Calculated properties

1. zinc-blende BAs, C_{As} center, charge -1, atom: B with 4 As at 2.06 to 2.07 Å, 4.0 Å from the defect: PBEsol ΔSCF on r2SCAN geometries (remark: such values missed their lab check, which had only other elements) core-level B 1s binding-energy shift (relative to the perfect crystal) -0.43 eV
2. Si2CN4 [Aea2, #41], S_{N} center, Wyckoff 8b site, 1-fold coordinated by C, mean neighbour distance 1.21 Å: r2SCAN with HSE06 band edges (remark: such peaks were too low in GaN; this method missed its lab check on levels) emission peak if radiative (electron capture at charge +1) 1.73 eV